Q: What does DFT (r2SCAN) give for the (101) face of GeSi₄ (No. 141) (11.5-Å-thick slab passivated with hydrogen)?
A: The film thickness t between the outermost non-hydrogen atom centers is 10.86 angstrom and the d_min (non-H atoms only) is 2.345 angstrom.

Task: estimate the DFT (r2SCAN) result for the (100) face of CGe₄Sn (No. 119) (7.6-Å-thick slab passivated with hydrogen).
Answer: film thickness t between the outermost non-hydrogen atom centers 6.011 angstrom and d_min (non-H atoms only) 1.983 angstrom

Task: estimate the DFT (r2SCAN) result for the (001) face of Ge₂Sn (No. 141) (4.5-Å-thick slab passivated with hydrogen).
Answer: film thickness t between the outermost non-hydrogen atom centers 3.011 angstrom and d_min (non-H atoms only) 2.595 angstrom

Q: What does DFT (r2SCAN) give for the (0001) face of GeSi (No. 187) (6.4-Å-thick slab passivated with hydrogen)?
A: The film thickness t between the outermost non-hydrogen atom centers is 3.926 angstrom and the d_min (non-H atoms only) is 2.363 angstrom.

Q: What does hybrid DFT (HSE06) give for the (100) face of SiSn (No. 5) (13.2-Å-thick slab passivated with hydrogen)?
A: The film thickness t between the outermost non-hydrogen atom centers is 13.03 angstrom and the d_min (non-H atoms only) is 2.344 angstrom.

Task: estimate the hybrid DFT (HSE06) result for the (110) surface of GeSi2 (I41/amd) (12.4 Å film, hydrogen-capped).
Answer: film thickness t between the outermost non-hydrogen atom centers 11.02 angstrom and d_min (non-H atoms only) 2.338 angstrom

Task: estimate the DFT (PBEsol) result for the (001) face of GeSi₅ (No. 13) (16.4-Å-thick slab passivated with hydrogen) (remark: doubtful: the cell's symmetry or starting geometry may have kept it from a lower structure).
Answer: film thickness t between the outermost non-hydrogen atom centers 15.04 angstrom and d_min (non-H atoms only) 2.326 angstrom

Q: What does DFT (r2SCAN) give for the (100) face of GeSi₂Sn (No. 40) (10.0-Å-thick slab passivated with hydrogen)?
A: The film thickness t between the outermost non-hydrogen atom centers is 8.880 angstrom and the d_min (non-H atoms only) is 2.386 angstrom.

Task: estimate the hybrid DFT (HSE06) result for the (001) surface of Ge3Si (P21/m) (13.0 Å film, hydrogen-capped).
Answer: film thickness t between the outermost non-hydrogen atom centers 10.50 angstrom and d_min (non-H atoms only) 2.390 angstrom

Task: estimate the hybrid DFT (HSE06) result for the (010) face of Ge₄SiSn (No. 8) (8.2-Å-thick slab passivated with hydrogen).
Answer: film thickness t between the outermost non-hydrogen atom centers 6.299 angstrom and d_min (non-H atoms only) 2.390 angstrom

Task: estimate the hybrid DFT (HSE06) result for the (010) face of Si (No. 11) (9.6-Å-thick slab passivated with hydrogen).
Answer: film thickness t between the outermost non-hydrogen atom centers 7.822 angstrom and d_min (non-H atoms only) 2.283 angstrom

Task: estimate the hybrid DFT (HSE06) result for the (010) face of Si₃Sn (No. 44) (6.6-Å-thick slab passivated with hydrogen).
Answer: film thickness t between the outermost non-hydrogen atom centers 4.211 angstrom and d_min (non-H atoms only) 2.342 angstrom